* V2Ni3 in Cmcm, (110) surface, 8.3 Å film: MACE-MPA-0 (machine-learned potential) specific surface energy 2.50 J/m2
* Ca2SnS4 (100) in Pbam, thickness t = 7.0 Å: r²SCAN specific surface energy 0.93 J/m2
* Pt3Ag2 (10-10) in P-3m1, thickness t = 9.5 Å: SOGGA (remark: doubtful: it includes the strain energy of another functional's geometry) specific surface energy 2.05 J/m2
* ZrNbSb (100) in Pnma, thickness t = 3.7 Å: HSEsol (remark: doubtful: it includes the strain energy of another functional's geometry) specific surface energy 2.19 J/m2
* Ru2GeSi (100) in P21, thickness t = 9.5 Å: LAK (remark: doubtful: it includes the strain energy of another functional's geometry) specific surface energy 1.66 J/m2
* AgSbS2 in P4mm, (100) surface, 8.2 Å film: r²SCAN specific surface energy 0.22 J/m2
* MgMnGe (100) in P4/nmm, thickness t = 9.6 Å: PBEsol specific surface energy 1.53 J/m2
* Ba2SnBi2 (100) in P4/mbm, thickness t = 12.6 Å: PET-OMAD-S (machine-learned potential) (remark: doubtful: the cells may differ in a second way, such as a distortion that only some of them made, so their differences needn't come from the stated change) specific surface energy 0.39 J/m2